First-principles data

[PBEsol] ordered Mo0.5W0.5O3 [Cmm2, #35] (remark: doubtful): conduction-band effective mass = 0.40 m_e
[optPBE-vdW] HgZn4S4Se [Imm2, #44]: conduction-band effective mass = 0.11 m_e
[r2SCAN+rVV10] CdZn2Te3 [Cmc21]: conduction-band effective mass = 0.11 m_e
[r2SCAN+D3(BJ)] KH4WNS4 [I-4, #82]: conduction-band effective mass = 1.01 m_e
[OFR2] ZnInAlS4 [I-4, #82]: conduction-band effective mass = 0.25 m_e
[TASK] Pb2CdS2Se [P-3m1, #164]: conduction-band effective mass = 0.27 m_e
[r2SCAN+D3(BJ)] CsLiZnTe2 [I-4m2, #119]: conduction-band effective mass = 0.22 m_e
[r²SCAN] Mg4S2SeTe [Amm2]: conduction-band effective mass = 0.28 m_e
[r²SCAN] ordered Cd0.8Hg0.2Te [Imm2, #44]: conduction-band effective mass = 0.07 m_e
[optPBE-vdW] CsAuH3 [I4/mmm, #139] (remark: doubtful): conduction-band effective mass = 0.42 m_e
[rVV10] Al2SiGeTe6 [Cm, #8]: conduction-band effective mass = 0.10 m_e
[LDA] CuGaSeS [Cc, #9]: conduction-band effective mass = 0.08 m_e
[HSE06] Ca2CdZn3Te6 [P3m1, #156]: conduction-band effective mass = 0.16 m_e
[HSE12s] RbK3Cu4O4 [Imm2, #44] (remark: doubtful): conduction-band effective mass = 1.14 m_e
[PBEsol] CaS2 [I4/mcm, #140]: conduction-band effective mass = 0.56 m_e
[r2SCAN+D3(BJ)-ATM] K3Sc3TeSe5 [Cm, #8] (remark: doubtful): conduction-band effective mass = 0.71 m_e
[rVV10] Tl4Cu3AgS4 [I-42m, #121] (remark: doubtful): conduction-band effective mass = 0.16 m_e
[r²SCAN] CsRbK2BeAs2 [R3m, #160]: conduction-band effective mass = 0.29 m_e
[EV93] Sc3Al3N2O6 [C2/m, #12]: conduction-band effective mass = 1.03 m_e
[BEEF-vdW] In2Si2Te3S3 [Cm, #8]: conduction-band effective mass = 0.16 m_e
[vdW-DF3-opt1] BaSrZr2O6 [I-42m]: conduction-band effective mass = 0.74 m_e
[r2SCAN+D4] CaThIBr5 [P1] (remark: doubtful): conduction-band effective mass = 2.45 m_e
[r²SCAN] CaPdP2O6 [R3]: conduction-band effective mass = 0.68 m_e
[mTASK] MgPdO3 [R-3]: conduction-band effective mass = 2.10 m_e